{"formula": "Zr2ScMgC", "sg": "#123", "case": "Mn_Mg, 1 in every 8 substituted", "xc": "DFT (LDA)", "remark": "doubtful: it includes the strain energy of another functional's geometry", "substitution energy [eV]": 1.62}
{"formula": "CaCu2Zn2", "sg": "I4/mmm", "case": "(100) surface, 6.2 Å film", "xc": "DFT-r2SCAN", "vacuum work function [eV]": 3.65}
{"formula": "Sc8Ir4ZnIn", "sg": "C2/m", "xc": "PET-OMat-S (machine-learned potential)", "speed of sound (shear waves, polycrystal) [km s⁻¹]": 2.076, "θD from the mean sound velocity [K]": 257.2}
{"formula": "BiInO3", "sg": "Pna21", "case": "(100) surface, 11.9 Å film", "xc": "HSEsol", "computed VBM–CBM gap [eV]": 3.62}
{"formula": "Nb14WPt", "sg": "Cmmm", "case": "neutral C interstitial, 32-atom cell", "xc": "r²SCAN+D3(BJ)", "density of states within about 0.4 eV of the Fermi energy [states/eV per atom]": 0.853}
{"formula": "ZnCuPt2Sc4(11-20)", "sg": "#166", "case": "d_slab = 4.6 Å", "xc": "DFT-r2SCAN", "⟨dNN⟩ [Å]": 2.636, "distance between the top and bottom atomic planes of the slab [Å]": 2.459, "minimum nearest-neighbour distance [Å]": 2.595}
{"formula": "D019 InNi3", "case": "Au_Ni, 1 in every 18 substituted", "xc": "vdW-DF-C09", "remark": "doubtful", "spin polarisation in the vicinity of the Fermi level [%]": -9.74, "total spin moment per cell [μB]": 1.455}
{"formula": "epsilon-CoSi", "case": "Nb_Si, 1 in every 16 substituted", "xc": "TM", "computed HOMO-LUMO energy gap ΔEHL [eV]": 0.000}
{"formula": "corundum-type V2O3", "sg": "R-3c", "case": "In substituting for V, 1 in 16", "xc": "DFT-r2SCAN", "density of states within about 0.4 eV of the Fermi energy [states/eV per atom]": 0.433, "spin polarisation in the vicinity of the Fermi level [%]": 99.41, "total spin moment per cell [μB]": 30, "maximum local spin moment [μB]": 1.704}
{"formula": "ZrTi4Co", "sg": "P4/mmm", "case": "(110) surface, 8.3 Å film", "xc": "DFT (LDA)", "computed VBM–CBM gap [eV]": 0.00}
{"formula": "CoNaCs2F6", "sg": "#166", "case": "Sr_Na, 1 in every 4 substituted", "xc": "DFT-r2SCAN", "remark": "doubtful: the cells may be in different spin or electronic states, so their differences needn't come from the stated change", "computed largest eigenvalue gap in the neighborhood of the Fermi level [eV]": 1.507}
{"formula": "MgLa2Rh4Si3", "sg": "P-4m2", "case": "neutral Rh-on-Si antisite (5-fold site), 30-atom cell", "xc": "DFT-HSE06", "density of states within about 0.4 eV of the Fermi energy [states/eV per atom]": 0.402}
{"formula": "MoTa3C2", "sg": "#156", "case": "V_Ta^{0} (site 2 of 3), 24-atom simulation cell", "xc": "DFT-r2SCAN", "density of states within about 0.4 eV of the Fermi energy [states/eV per atom]": 0.426}
{"formula": "V2Mo2Se7Te", "sg": "#8", "xc": "MS-B86bl", "density of states within about 0.4 eV of the Fermi energy [states/eV per atom]": 0.151, "spin polarisation in the vicinity of the Fermi level [%]": -11.13, "maximum local spin moment [μB]": 1.171}
{"formula": "InPd2(110)", "sg": "#12", "case": "d_slab = 11.1 Å", "xc": "BEEF-vdW", "remark": "doubtful: it includes the strain energy of another functional's geometry", "E_surf [J m⁻²]": 1.24}
{"formula": "PdZnF6", "sg": "R-3", "case": "(11-20) surface, 12.5 Å film", "xc": "HISS", "computed Eg^dir [eV]": 3.787}